DFT results

gaseous CoCl2(NH3)⁻, in loosely held pieces, anion of: amminedichlorocobalt by ωB97M-V//ωB97X-D3(BJ) -> ground-state 2S + 1 value 3
gaseous MnO3⁺, rearranged, cation of: manganese trioxide by ωB97M-V//ωB97X-D3(BJ) (remark: spin-contaminated) -> ground-state 2S + 1 value 3
gaseous Y(SH)2⁻, anion of: bis(sulfanyl)yttrium by ωB97M-V//ωB97X-D3(BJ) -> ground-state 2S + 1 value 1
gaseous RhF2(NH2)⁻, anion of: amidodifluororhodium by ωB97M-V//ωB97X-D3(BJ) -> ground-state 2S + 1 value 2
gaseous ReCp(CO)2(py), py: pyridine by ωB97M-V//PBE0-D3(BJ) -> spin multiplicity of the lowest-energy spin state 1
gaseous BH(NMe3), name: hydrido(trimethylamine)boron by ωB97M-V//ωB97X-D3(BJ) (remark: a ground state's spin is unsure) -> ground-state 2S + 1 value 1
gaseous CuO2, name: copper dioxide by ωB97M-V//ωB97X-D3(BJ) (remark: a ground state's spin is unsure) -> ground-state 2S + 1 value 4
gaseous MoCp2H⁺, cation of: bis(cyclopentadienyl)hydridomolybdenum by ωB97M-V//ωB97X-D3(BJ) -> ground-state 2S + 1 value 3
gaseous MoCpMe2⁻, anion of: (cyclopentadienyl)dimethylmolybdenum by ωB97M-V//ωB97X-D3(BJ) (remark: a ground state's spin is unsure) -> ground-state 2S + 1 value 3
gaseous CoHCl by ωB97M-V//ωB97X-D3(BJ) -> 2S + 1 of the lowest-energy spin state 4
gaseous MoOCl(OH), name: chloro(hydroxo)oxomolybdenum by ωB97M-V//ωB97X-D3(BJ) -> ground-state 2S + 1 value 3
gaseous RuF3(OH), name: trifluoro(hydroxo)ruthenium by ωB97M-V//ωB97X-D3(BJ) (remark: a ground state's spin is unsure) -> ground-state 2S + 1 value 5
gaseous Mo(SiH3O)2Cl2 by ωB97M-V//ωB97X-D3(BJ) -> 2S + 1 of the lowest-energy spin state 3
gaseous Ru(iPrCp), name: (isopropylcyclopentadienyl)ruthenium by ωB97M-V//ωB97X-D3(BJ) -> ground-state 2S + 1 value 2
gaseous CrBr3⁻, anion of: chromium tribromide by ωB97M-V//ωB97X-D3(BJ) -> ground-state 2S + 1 value 5
gaseous Nb(OMe)2⁺, cation of: dimethoxoniobium by ωB97M-V//ωB97X-D3(BJ) -> ground-state 2S + 1 value 3